compound, symmetry, case, method, result
NbGeTe4, Cmc2_1, "sheet, 1-layer-thick film", PBEsol+DMFT, largest persistent d-electron local moment in the paramagnet 0.112 Bohr magnetons; max. instantaneous d moment 1.724 Bohr magnetons; quasi-particle mass in units of the bare band mass 1.033
magnesium rhodium silicide MgRh6Si4, P-6m2, "substitutional arsenic impurity at the silicon site (9-fold site), substituted fraction x = 1/12", PBEsol+DMFT, largest persistent d-electron local moment in the paramagnet 0.053 Bohr magnetons; max. instantaneous d moment 1.169 Bohr magnetons
intermetallic WCrMn4, F-43m, -, PBEsol+DMFT, largest persistent d-electron local moment in the paramagnet 0.790 Bohr magnetons; max. instantaneous d moment 2.264 Bohr magnetons
copper nickel telluride CuNi5Te8, I-4m2, -, PBEsol+DMFT, largest persistent d-electron local moment in the paramagnet 0.109 Bohr magnetons; max. instantaneous d moment 1.016 Bohr magnetons
yttrium tantalum niobium germanide YTaNbGe2, F222, -, PBEsol+DMFT, largest persistent d-electron local moment in the paramagnet 0.012 Bohr magnetons; max. instantaneous d moment 1.696 Bohr magnetons; quasi-particle mass in units of the bare band mass 1.028
YNiSiN, -, "(100) film, around 7 Å in thickness, indices relative to the ordered structure's axes, outermost Ni exchanged for Fe", PBEsol+DMFT, largest persistent d-electron local moment in the paramagnet 1.531 Bohr magnetons; max. instantaneous d moment 2.078 Bohr magnetons; quasi-particle mass in units of the bare band mass 3.284
titanium aluminum oxide Ti6Al2O, P-3m1, "(0001) facet, thickness t = 9.3 Å", PBEsol+DMFT, largest persistent d-electron local moment in the paramagnet 0.504 Bohr magnetons; max. instantaneous d moment 1.708 Bohr magnetons; quasi-particle mass in units of the bare band mass 1.398
LaRuGe, P4/nmm, -, PBEsol+DMFT, largest persistent d-electron local moment in the paramagnet 0.076 Bohr magnetons; max. instantaneous d moment 1.480 Bohr magnetons; quasi-particle mass in units of the bare band mass 1.056
intermetallic CoPt5, Amm2, "neutral missing platinum atom (site 1 of 5), 36-atom simulation cell", PBEsol+DMFT, largest persistent d-electron local moment in the paramagnet 1.866 Bohr magnetons; max. instantaneous d moment 2.019 Bohr magnetons
CoC4N2H4Cl2, Cmmm, "sheet, 3 layers", PBEsol+DMFT, largest persistent d-electron local moment in the paramagnet 2.846 Bohr magnetons; max. instantaneous d moment 2.881 Bohr magnetons
intermetallic FePt3Au2, C2/m, -, PBEsol+DMFT, largest persistent d-electron local moment in the paramagnet 2.853 Bohr magnetons; max. instantaneous d moment 2.969 Bohr magnetons
intermetallic FeCo2Ga, Fm-3m, "substitutional germanium impurity at the gallium site, substituted fraction x = 1/8", PBEsol+DMFT, largest persistent d-electron local moment in the paramagnet 2.595 Bohr magnetons; max. instantaneous d moment 2.796 Bohr magnetons
TiTaB3, Cmcm, "(001) surface, 6.1 Å film", PBEsol+DMFT, largest persistent d-electron local moment in the paramagnet 0.075 Bohr magnetons; max. instantaneous d moment 1.543 Bohr magnetons; quasi-particle mass in units of the bare band mass 1.038
tungsten nickel phosphide WNiP, P-62m, -, PBEsol+DMFT, largest persistent d-electron local moment in the paramagnet 0.047 Bohr magnetons; max. instantaneous d moment 0.990 Bohr magnetons; quasi-particle mass in units of the bare band mass 1.080
Ti2GaN, P63/mmc, -, PBEsol+DMFT, largest persistent d-electron local moment in the paramagnet 0.091 Bohr magnetons; max. instantaneous d moment 1.549 Bohr magnetons
ruthenium tungsten oxide RuWO5, Pmma, -, PBEsol+DMFT, largest persistent d-electron local moment in the paramagnet 0.135 Bohr magnetons; max. instantaneous d moment 1.501 Bohr magnetons